Simulation summary

the gas-phase reaction Hf(CH3O)3Cp + SiH(OSiH3)3 → Hf(Si(OSiH3)3)(CH3O)2Cp + CH3OH (second reactant: a molecular model of a hydride; surface modeled: silica) was studied in ωB97M-V//ωB97X-D3(BJ) (remark: not checked against measurements), where its enthalpy barrier at 298 K with respect to the free reactants on the singlet potential energy surface equals 146.7 kJ mol⁻¹.
The reaction aniline → NHPh* + H* (by N-H scission, opening one of the surface's Si-Si bonds) on 2×1-reconstructed Si(100) with both atoms of each dimer terminated by one Cl apiece (1.18 nm² slab cell, gas phase at 10 Pa) was studied in transition-state theory on HSE06-D3(BJ)//r2SCAN+rVV10 (remark: r2SCAN+rVV10 missed its lab check on sticking probabilities; the product can fall back, so it assumes a further step that takes 1 s; with estimated vibrations), where its log10 of the net turnover frequency in s⁻¹ at 150 °C, neglecting competing reactions equals -15.5, its log10 of the net turnover frequency in s⁻¹ at 250 °C, neglecting competing reactions equals -15.2, its log10 of the net turnover frequency in s⁻¹ at 350 °C, neglecting competing reactions equals -15.1 and its log10 of the net turnover frequency in s⁻¹ at 450 °C, neglecting competing reactions equals -14.9.
Within HSE, Re on Si's site in alpha-quartz SiO2 (P3221) (charge -1, spin 2, about C2 symmetry, nucleus: O with 1 Si at 1.57 Å and 1 Re at 1.95 Å, 1.95 Å from the atom with the most spin, mean of 2 alike) (remark: the ground state is unsure) is found to have a net p-electron spin within the atom's projector augmented-wave sphere of 0.067 electrons.
Within r2SCAN+rVV10, a surface Si atom (bonded to 3 N, and to C of the adsorbate; 1.2 Å below the adsorbate-free surface's top heavy atom) beside reacted AlMe3 (split into C2H6AlF (with F from the slab, with no bond to the surface) and CH3 (on Si)) on β-Si3N4(0001) with 6.0 F and 6.0 NH per nm² (areal coverage of 0.67 per square nanometer) (remark: other products may be lower) is found to have a shortest Si-N bond distance of 1.70 Å, a largest bond length d(Si–N) of 1.74 Å and a surface–adsorbate Si–C bond length of 1.87 Å.
Within r²SCAN, MnP-type NiSi(010) with one N adatom per surface cell (slab supercell with a 114 Å² surface area per side) (remark: not checked against measurements) is found to have a share of surface-reflected electrons that conserve k∥ of 0.58 and an interband reflection probability of electrons of 0.45.
Within r2SCAN+rVV10, a free-standing (001) film of 6 cation layers cut from tetragonal (P42/nmc) Hf0.5Zr0.5O2 (indexed on a 3.6 × 3.6 × 5.2 Å cell, Hf and Zr in alternate planes, 1×2 cell, bare) (remark: not checked against measurements; it may have no barrier to the lower form; only metastable) is found to have a mean bond length of surface oxygen with 2 cation neighbours of 2.02 Å, a mean Bader charge qB of μ_2-O at the surface of -1.27 e, a mean bond length of surface oxygen with 4 cation neighbours of 2.25 Å and a mean Bader charge qB of μ_4-O at the surface of -1.33 e.
Within r²SCAN, an O atom (bonded to 1 In, 1 Ga and 2 Zn at 1.80 to 2.29 Å) in reduced-density amorphous InGaZnO₄ (ρ = 5.53 g cm⁻³) (sample 1, generated by quenching, no defect introduced) (remark: such values missed their lab check; a learned potential made the glass; the sign means little, as η is near 1) is found to have an electric quadrupole coupling constant C_Q of the O-17 nucleus of 2.28 MHz and an EFG asymmetry parameter η of 0.97.
zinc- and hafnium-codoped wurtzite AlN, with 8.33% and 8.33% of cation sites occupied, respectively ((0001) layer biaxially strained by -1%, one quasi-random Al₄₀Zn₄Hf₄N₄₈ structure, one polar domain) was studied in r2SCAN+rVV10, where its piezoelectric tensor component e33 at fixed internal coordinates equals -0.57 C m⁻², its ion-relaxation contribution to e33 equals 2.14 C m⁻² and its C33 at fixed internal atomic coordinates equals 461 GPa.